{"formula": "ordered Hf0.5Zr0.5O2", "sg": "Pc", "case": "W-on-Hf substitution paired with an Y-on-Zr substitution, polar orthorhombic phase, Hf and Zr in alternate (001) planes, charge -1, spin 1, about C1 symmetry, nucleus: W with 7 O at 1.96 to 2.28 Å, part of the defect and with the most spin", "xc": "HSE06 hybrid DFT", "remark": "transition-metal guests' couplings missed their lab check; much of the isotropic part may be the PAW potential's error; the PAW potential made test molecules' isotropic parts too large; the orbital term is left out, and may be large; the isotropic part lacks core polarization; in a test radical the isotropic part was over 25% off the all-electron value", "isotropic ¹⁸³W hyperfine coupling a [MHz]": -178}